EuLa2Ga3 [P4/mmm] was studied in DFT-HSE06, where its polycrystalline transverse sound velocity equals 2.138 km s⁻¹ and its Debye temperature from elastic constants equals 234.5 K.